Simulation summary

SnZnCu2SeTe3 (Cm, #8) was studied in DFT-r2SCAN, where its minimum distance from Se to its nearest neighbors equals 2.424 Å and its d_max from Se to its first coordination shell equals 2.627 Å.

Within r2SCAN+D3(BJ), ordered HfSe1.5Te0.5 (Cm, #8) is found to have a minimum distance from Se to its nearest neighbors of 2.654 Å and a d_max from Se to its first coordination shell of 2.683 Å.

SnHgLi2SeTe3 (Cm, #8) was studied in DFT-HSE06, where its minimum distance from Se to its nearest neighbors equals 2.526 Å and its d_max from Se to its first coordination shell equals 2.761 Å.

K3GeSe3 (C2/m, #12) was studied in DFT-r2SCAN, where its minimum distance from Se to its nearest neighbors equals 2.363 Å and its d_max from Se to its first coordination shell equals 2.374 Å.

Within r2SCAN+D3(BJ), β-gold monoselenide is found to have a minimum distance from Se to its nearest neighbors of 2.429 Å and a d_max from Se to its first coordination shell of 2.498 Å.

Within DFT-r2SCAN, PbCdCu2S2Se2 (C2, #5) is found to have a minimum distance from Se to its nearest neighbors of 2.444 Å and a d_max from Se to its first coordination shell of 2.704 Å.

ordered Sr0.75Ca0.25Se2 (P2, #3) was studied in DFT-HSE06, where its minimum distance from Se to its nearest neighbors equals 2.409 Å and its d_max from Se to its first coordination shell equals 2.415 Å.

Te3SeO8 (C2, #5) was studied in DFT-HSE06 (remark: doubtful: two programs disagree under PBEsol), where its minimum distance from Se to its nearest neighbors equals 1.670 Å and its d_max from Se to its first coordination shell equals 1.670 Å.

Sc3BiSeTe5 (Cm) was studied in r2SCAN+rVV10, where its minimum distance from Se to its nearest neighbors equals 2.863 Å and its d_max from Se to its first coordination shell equals 3.335 Å.

Ga5InSe5S (Cm, #8) was studied in r2SCAN+D3(BJ), where its minimum distance from Se to its nearest neighbors equals 2.449 Å and its d_max from Se to its first coordination shell equals 2.636 Å.

Hf3Se4Te2 (C2/m, #12) was studied in r2SCAN+D3(BJ), where its minimum distance from Se to its nearest neighbors equals 2.664 Å and its d_max from Se to its first coordination shell equals 2.676 Å.

Zn2CdMgSe2S2 (C2, #5) was studied in DFT-HSE06, where its minimum distance from Se to its nearest neighbors equals 2.484 Å and its d_max from Se to its first coordination shell equals 2.627 Å.